clean m-HfO2(-111), recoil ejection of Hf from the surface, 1.31 nm² slab at 0 K, Hf launched at 17.38 eV along the outward normal from 0.91 Å below the top atom, 6 bonds to substrate O, single run by r2SCAN molecular dynamics → atomic-sphere magnetic moment of the Hf at t = 143.48 fs 0.00 μB, atomic-sphere magnetic moment of the Hf at t = 187.42 fs 0.00 μB, atomic-sphere magnetic moment of the Hf at t = 246.3 fs 0.00 μB